DFT results

crystal; symmetry; system; functional; remark; core-level V 2p binding-energy shift (relative to vanadium (V, which isn't a vacancy) on Si's site at charge +1) [eV]
4H-SiC; P63mc; Al on Si's site next to vanadium (V, which isn't a vacancy) on Si's site, 4H polytype, charge 0, on the Si site with 4 C at 1.89 to 1.90 Å and the Si site with 4 C at 1.88 to 1.89 Å, atom: V with 4 C at 1.88 to 1.94 Å, part of the defect; HSE06 ΔSCF on r2SCAN geometries; such values missed their lab check, which had only other elements; -0.46